DFT results

TlClO3 (space group R3m), holes
functional: r2SCAN + SOC
maximum PF/τ at 300 K: 26 ×10¹⁰ W/(m K² s)
maximum PF/τ at 600 K: 34 ×10¹⁰ W/(m K² s)
maximum PF/τ at 900 K: 32 ×10¹⁰ W/(m K² s)

MgScGaO4 (space group Imma), at 600 K
functional: DFT (r2SCAN)
intragrain lattice thermal conductivity along a for a grain size of 100 nm: 7.3 W/m·K
phonon thermal conductivity in the b direction inside one 100 nm grain: 8.0 W/m·K
lattice contribution to the thermal conductivity along c within one grain of size 100 nm: 6.9 W/m·K

BiScO3 (space group R3m)
functional: DFT (r2SCAN)
remark: has imaginary modes
softest phonon mode frequency (negative if unstable): -97 1/cm
frequency of the highest phonon mode: 716 1/cm
frequency of the highest longitudinal optical (LO) mode at the Γ point: 671 1/cm

rhombohedral Ba3BiB3O9 (space group R-3, no. 148)
functional: DFT (r2SCAN)
phonon free energy Fph(50 K): 79 meV atom⁻¹
phonon free energy Fph(100 K): 76 meV atom⁻¹
phonon free energy Fph(200 K): 63 meV atom⁻¹
phonon free energy Fph(298 K): 42 meV atom⁻¹
phonon free energy Fph(600 K): -55 meV atom⁻¹
phonon free energy Fph(1000 K): -236 meV atom⁻¹

Cs2Ba2(CO3)3 (space group I213)
functional: DFT (r2SCAN)
frequency of the highest phonon mode: 1488 1/cm
frequency of the highest longitudinal optical (LO) mode at the Γ point: 1484 1/cm
mean phonon frequency: 463 1/cm
Debye temperature θD from the average phonon frequency: 888 K
widest phononic band gap: 444 1/cm
ZPE: 86.1 meV atom⁻¹

rhombohedral Bi8Se9 (space group R-3m, no. 166)
functional: r2SCAN + SOC
remark: The undoped crystal's own electrons and holes change the coefficient by 10 μV/K or more up to 10²⁰ per cm³ at 300 K, up to 10²⁰ at 600 K and up to 10²⁰ at 900 K, and the second set's often at heavier doping and lower temperature too. Those values, of which some even have their sign reversed, hang on the overlap, and on giving electrons and holes the same relaxation time. r2SCAN can close a real gap. HSE06 gives these bands no gap
σaa/τ at zero doping and T = 300 K: 15 ×10¹⁸ per Ω m s
σaa/τ at zero doping and T = 600 K: 18 ×10¹⁸ per Ω m s
σaa/τ at zero doping and T = 900 K: 21 ×10¹⁸ per Ω m s

triclinic Ta2AuF12 (space group P-1, no. 2)
functional: r2SCAN+rVV10 and HSE06
maximum polar-mode LO frequency ωLO: 740 1/cm

cubic PtBaSi (space group P213, no. 198)
functional: DFT (r2SCAN)
first moment of the normalized barium partial phonon density of states: 88 1/cm
first moment of the normalized platinum partial phonon density of states: 101 1/cm
first moment of the normalized silicon partial phonon density of states: 293 1/cm

triclinic LiTaO3 (lithium tantalate) (space group P-1, no. 2), evaluated at temperature T = 300 K
functional: DFT (r2SCAN)
third-order anharmonic force in classically sampled thermal configurations as a percent of the harmonic force: 14
four-phonon share of heat-carrying phonon scattering in per cent: 7
percentage contribution of tunneling to thermal conductivity: 6

tetragonal ordered Ge0.25Si0.75 (space group P-4m2, no. 115), conduction electrons
functional: HSE06 + SOC
(PF/τ)_max (300 K, abs(S) ≥ 100 μV/K): 6.3 ×10¹⁰ W/(m K² s)
(PF/τ)_max (600 K, abs(S) ≥ 100 μV/K): 28 ×10¹⁰ W/(m K² s)

monoclinic BiLuO3 (space group C2/c, no. 15), conduction electrons
functional: r2SCAN + SOC
maximum PF/τ at 300 K: 5.4 ×10¹⁰ W/(m K² s)
maximum PF/τ at 600 K: 15 ×10¹⁰ W/(m K² s)
maximum PF/τ at 900 K: 24 ×10¹⁰ W/(m K² s)

orthorhombic NbMg2LaN4 (space group Pmn21, no. 31)
functional: DFT (r2SCAN)
specific heat at constant volume at 298 K: 0.447 J/g·K

NdSeF (space group P4/nmm)
functional: DFT (r2SCAN)
distance between the nearest neodymium and fluorine atoms: 2.55 Å
distance between the nearest neodymium and selenium atoms: 3.02 Å

KNdTe2 (space group R-3m)
functional: r2SCAN+rVV10
remark: 4f levels left out
formation energy relative to the convex hull: 0.0 meV atom⁻¹
D_calc: 4.94 g/cc
formation energy per atom including spin-orbit coupling: -1.661 eV/atom

Zn2VO4 (space group Imma), at 300 K
functional: r2SCAN+U
cutoff frequency for 50% of the phonon heat transport: 60 1/cm
cutoff frequency for 90% of the phonon heat transport: 210 1/cm

spinel MgY2Se4
functional: r2SCAN + SOC
intrinsic Seebeck coefficient at 900 K with DOS scattering: -872 μV K⁻¹